First-principles data

In the lab, GeTe (amorphous) shows an optical gap of 0.5 eV (300 K, photon energy where absorption coefficient is 100 cm-1, optical absorption).
Q: What does HSE06 give for orthorhombic GeTe (Cmc2_1)?
A: The theoretical band gap Eg is 0.00 eV.

Q: What does HSE12s+SOC give for orthorhombic AgAl4Cu3 (Cmmm)?
A: The theoretical band gap Eg is 0.00 eV.

Task: estimate the SG4 result for orthorhombic GaIn5P4Sb2 (C222) (+0.5% uniaxial strain along [010]).
Answer: theoretical band gap Eg 0.00 eV

Task: estimate the r2SCAN0 result for monoclinic Ba2Bi2O2S3 (C2/m) (-2.25% biaxial strain in the (100) plane).
Answer: theoretical band gap Eg 3.19 eV

Task: estimate the revTPSS result for cubic Li3PTe4 (P-43m).
Answer: theoretical band gap Eg 1.10 eV

Task: estimate the WC result for cubic InLiNbRh (F-43m).
Answer: theoretical band gap Eg 0.47 eV

Task: estimate the GW (G0W0 from HSE06) result for Hg2Cd2SeTe3 (Fmm2).
Answer: theoretical band gap Eg 0.64 eV

Task: estimate the HSE06 result for monoclinic Al2NP (Cm) (-2% uniaxial strain along [100]).
Answer: theoretical band gap Eg 0.96 eV